One He atom in SiBCN glass (H atomic fraction 8%, model stoichiometry Si28B24N54C8H10) was studied in transition-state theory on r²SCAN on r²SCAN+rVV10 geometries (remark: not checked against measurements; the glass is a bond-switching model; uncertain by an order of magnitude or more; a real film may be far more permeable), where its log₁₀[P/(mol m⁻¹ s⁻¹ Pa⁻¹)] for the dilute gas at 25 °C, 5-cell median equals -18.8, its log₁₀[P/(mol m⁻¹ s⁻¹ Pa⁻¹)] for the dilute gas at 200 °C, 5-cell median equals -16.7 and its log₁₀[P/(mol m⁻¹ s⁻¹ Pa⁻¹)] for the dilute gas at 400 °C, 5-cell median equals -15.6.

Within transition-state theory on r²SCAN on r²SCAN+rVV10 geometries, one Xe atom in amorphous SiO2 with one OH group per six Si atoms (Si36O75H6 model) (remark: not checked against measurements; the glass is a bond-switching model; uncertain by an order of magnitude or more; a real film may be far more permeable) is found to have a log₁₀[P/(mol m⁻¹ s⁻¹ Pa⁻¹)] for the dilute gas at 25 °C, 5-cell median of -51.9, a log₁₀[P/(mol m⁻¹ s⁻¹ Pa⁻¹)] for the dilute gas at 200 °C, 5-cell median of -37.9 and a log₁₀[P/(mol m⁻¹ s⁻¹ Pa⁻¹)] for the dilute gas at 400 °C, 5-cell median of -30.8.

One triplet O2 molecule in borophosphosilicate glass with three B and two P to 14 Si (modelled as Si28B6P4O75) was studied in transition-state theory on r²SCAN on r²SCAN+rVV10 geometries (remark: not checked against measurements; the glass is a bond-switching model; the search can miss sites where the gas takes an electron or reacts; uncertain by an order of magnitude or more; a real film may be far more permeable), where its log₁₀[P/(mol m⁻¹ s⁻¹ Pa⁻¹)] for the dilute gas at 25 °C, 5-cell median equals -27.8, its log₁₀[P/(mol m⁻¹ s⁻¹ Pa⁻¹)] for the dilute gas at 200 °C, 5-cell median equals -23.1, its log₁₀[P/(mol m⁻¹ s⁻¹ Pa⁻¹)] for the dilute gas at 400 °C, 5-cell median equals -20.6 and its log₁₀[P/(mol m⁻¹ s⁻¹ Pa⁻¹)] for the dilute gas at 900 °C, 5-cell median equals -18.0.

Within transition-state theory on r²SCAN+rVV10, one HF molecule in fluorosilicate glass (SiOF) with 7% F (modelled as Si36F8O68) (remark: not checked against measurements; the glass is a bond-switching model; uncertain by an order of magnitude or more; a real film may be far more permeable; in some cells the gas only turns or shifts at the saddle) is found to have a log₁₀[P/(mol m⁻¹ s⁻¹ Pa⁻¹)] for the dilute gas at 200 °C, 5-cell median of -14.0, a log₁₀[P/(mol m⁻¹ s⁻¹ Pa⁻¹)] for the dilute gas at 400 °C, 5-cell median of -14.2 and a log₁₀[P/(mol m⁻¹ s⁻¹ Pa⁻¹)] for the dilute gas at 900 °C, 5-cell median of -14.3.

One H2 molecule in a-C:H (36 at.% H, C96H54) was studied in transition-state theory on PBE0-D3(BJ) on r²SCAN+rVV10 geometries (remark: the same calculation in r2SCAN+rVV10 missed its lab check on average over such films; the glass is a bond-switching model; uncertain by an order of magnitude or more; a real film may be far more permeable), where its log₁₀[P/(mol m⁻¹ s⁻¹ Pa⁻¹)] for the dilute gas at 25 °C, 5-cell median equals -23.7, its log₁₀[P/(mol m⁻¹ s⁻¹ Pa⁻¹)] for the dilute gas at 200 °C, 5-cell median equals -19.9 and its log₁₀[P/(mol m⁻¹ s⁻¹ Pa⁻¹)] for the dilute gas at 400 °C, 5-cell median equals -17.9.

One CO2 molecule in SiOCN glass (H atomic fraction 11%, model stoichiometry Si40O40N18C10H14) (at one cell's bottleneck, in a ring of 8 Si, 2 C, 1 N and 5 O atoms, centred 1.86 Å from the nearest atom of the undisturbed glass, closest contact C to H 2.35 Å) was studied in transition-state theory on r²SCAN+rVV10 (remark: not checked against measurements; the glass is a bond-switching model; may hold only below about 10^3 Pa; for the intact gas, which may also react with the glass; uncertain by an order of magnitude or more; a real film may be far more permeable), where its log₁₀ gas permeability in mol·m/(m²·s·Pa), that cell, dilute limit, 25 °C equals -34.1.

One Ne atom in a-SiCN:H with 39 at.% H (modeled as Si36N22C28H54) (at the limiting aperture of a single model cell, centered 2 Å from the closest atom of the undeformed glass, with a nearest contact of 2.13 Å from diffusant Ne to network H) was studied in transition-state theory on r²SCAN+rVV10 (remark: not checked against measurements; the glass is a bond-switching model; uncertain by an order of magnitude or more; a real film may be far more permeable), where its log₁₀ gas permeability in mol·m/(m²·s·Pa), that cell, dilute limit, 25 °C equals -15.0, its log₁₀ gas permeability in mol·m/(m²·s·Pa), that cell, dilute limit, 200 °C equals -14.4 and its log₁₀ gas permeability in mol·m/(m²·s·Pa), that cell, dilute limit, 400 °C equals -14.1.

One CO molecule in normal-density SiO2 continuous random network generated by bond switching (at the migration bottleneck of one glass model, inside a ring with 8 Si and 8 O members, centred 2.01 Å from the nearest atom before gas insertion, tightest contact 2.48 Å from guest C to host O) was studied in transition-state theory on r²SCAN+rVV10 (remark: not checked against measurements; the glass is a bond-switching model; uncertain by an order of magnitude or more; a real film may be far more permeable), where its log₁₀ gas permeability in mol·m/(m²·s·Pa), that cell, dilute limit, 25 °C equals -31.5, its log₁₀ gas permeability in mol·m/(m²·s·Pa), that cell, dilute limit, 200 °C equals -25.5, its log₁₀ gas permeability in mol·m/(m²·s·Pa), that cell, dilute limit, 400 °C equals -22.4 and its log₁₀ gas permeability in mol·m/(m²·s·Pa), that cell, dilute limit, 900 °C equals -19.2.